{"compound": "GaFeBi2O6", "space_group": "Pc, No. 7", "method": "r2SCAN+U, with HSE06's ε∞", "g_33,max [mV m/N]": 135.5, "largest squared coupling factor of the longitudinal thickness mode [%]": 39.9, "max. thickness-shear k² [%]": 66.3, "maximum piezoelectric energy-harvesting FOM (e31,f)²/(ε_0ε_r) [GPa]": 69.3}